PBEsol predicts that a Fe-on-Rh substitution in rhombohedral Rh2AgSn4 (R-3m) (1 in every 8 substituted) has a density of states within about 0.4 eV of the Fermi energy of 0.471 states/eV per atom, a spin polarization ratio near the Fermi energy of -11.55 % and a highest spin magnetic moment among all atomic sites of 1.452 μ_B.

r²SCAN predicts that a neutral N interstitial in La2Ir4ZnGe3 (P-4m2) (30-atom cell) has a density of states within about 0.4 eV of the Fermi energy of 0.467 states/eV per atom.

PBEsol predicts that a neutral Ga vacancy (site 5 of 5) in InGa5N5Sb (P3m1) (36-atom cell) has a density of states within about 0.4 eV of the Fermi energy of 0.157 states/eV per atom.

HSE06 gives rhombohedral Zr4NbC2N3 (R3m) a density of states within about 0.4 eV of the Fermi energy of 0.204 states/eV per atom.

HSE06 gives W substituting for Mo (site 2 of 3) in TiNbMo6 (P4/mmm) (1 in 24) a density of states within about 0.4 eV of the Fermi energy of 0.524 states/eV per atom.

rev-vdW-DF2 gives an In-on-Ga substitution in tetragonal TiRhPdGa (I-4m2) (1 in every 8 substituted) a density of states within about 0.4 eV of the Fermi energy of 0.588 states/eV per atom.

r²SCAN predicts that a neutral Pt vacancy in orthorhombic MnFe2PtNi2 (Pmmm) (36-atom simulation cell) has a density of states within about 0.4 eV of the Fermi energy of 0.640 states/eV per atom, a cell spin magnetic moment of 0.000 μ_B and a highest spin magnetic moment among all atomic sites of 3.816 μ_B.

PBEsol predicts that tetragonal VB (vanadium monoboride) (I41/amd) has a density of states within about 0.4 eV of the Fermi energy of 0.353 states/eV per atom.